With r2SCAN, we obtain for a neutral tellurium antisite on the selenium site in Pb7S2Se2Te3 (No. 12) (pure-element reservoirs, 42-atom supercell) a formation energy of 0.44 eV. Calculations on scandium titanium germanide (ScTiGe) (No. 129) with PBEsol yield a volume of 18.0 Å³/atom.